uncovered (111) face of palladium, Ru atom (bonded to 4 O) of intact adsorbed RuO4, surface coverage 0.95 nm⁻²
functional: r2SCAN+rVV10
d_min(Ru–O): 1.69 Å
longest Ru–O bond length: 1.77 Å
perpendicular height above the outermost heavy atom of the adsorbate-free substrate: 2.7 Å

uncovered (0001) face of titanium, Ru atom (in O2Ru; bonded to 2 O, and to 2 Ti of the surface) of reacted RuO4 (split into ORu (on Ti) and 3 × O (on Ti)), surface coverage 0.84 nm⁻²
functional: r2SCAN+rVV10
remark: other products may be lower
d_min(Ru–O): 2.11 Å
longest Ru–O bond length: 2.15 Å
shortest Ru–Ti_surf bond distance: 2.28 Å
length of the longest bond from ruthenium to surface titanium: 2.30 Å
perpendicular height above the outermost heavy atom of the adsorbate-free substrate: 1.5 Å